Calculated properties

| compound | symmetry | case | functional | remark | result |
|---|---|---|---|---|---|
| monoclinic Ti2Pt3Zn | C2/m | - | GGA-PBEsol | - | electronic DOS in a window of about ±0.4 eV centered on the Fermi energy 0.677 states/eV per atom; spin polarization ratio near the Fermi energy -0.77 %; Voigt–Reuss–Hill shear modulus 85.97 GPa; VRH Young's modulus 227.5 GPa; largest local magnetic moment (spin contribution) 0.380 μB; ν (Hill average) 0.323 |
| trigonal CaMg2Hf9N3 | P-3m1 | - | SevenNet-0 (machine-learned potential) | - | compression modulus 151 GPa |
| hexagonal BaNiO3 (barium nickel trioxide) | P6_3mc | Ba-site Ti, 1 in 6 | r²SCAN | - | calculated widest gap in the density of states around EF 0.687 eV; calculated energy of the lowest unoccupied state relative to the highest occupied state 0.057 eV |
| MgYNi2Si2 | P-3m1 | (10-10) surface, 7.0 Å film | HSE | - | electron work function 4.69 eV |
| orthorhombic MgHfNi2Bi2 | Fdd2 | neutral Hf self-interstitial, 24-atom cell | r²SCAN+rVV10 | doubtful: the moment doesn't fit the electron count, so bands are partly filled on this k-mesh | total magnetization of the cell 1.857 μB; largest local magnetic moment (spin contribution) 0.549 μB |
| tetragonal HfTiMnRh | P4mm | neutral Rh-on-Hf antisite, 32-atom cell, from the pure elements | r²SCAN | - | ΔEf 1.39 eV |
| cubic Hf2Ru6C | Fm-3m | - | GGA-PBEsol | - | enthalpy of formation -0.34 eV per atom |
| trigonal Ga7AlN5As3 | P3m1 | Ga-site Sn (next to 1 N), 1 in 14 | SOGGA | doubtful: it includes the strain energy of another functional's geometry | substitutional energy 1.90 eV |
| monoclinic Ca4Ag3PdZn2 | C2 | - | r²SCAN | - | mean atomic volume 23.1 A^3/atom |
| monoclinic TaMo2S6 | Cm | 2D sheet, 1 layer | r²SCAN+D3(BJ)-ATM | - | enthalpy of formation -1.07 eV per atom |
| wolframite-type zinc molybdenum oxide (001) | - | 9.7 Å film | HSEsol | - | electron affinity (EA) 4.37 eV |
| monoclinic Ag2CdSnTeS2Se | Cm | - | TASK | - | absorption edge at α = 10 μm⁻¹ 2.285 eV; optical reflectivity at a wavelength of 589 nm 21.45 %; 589 nm refractive index 2.674; extinction coefficient at 589 nm 0.346; 193 nm refractive index 2.278; extinction coefficient at 193 nm 1.290 |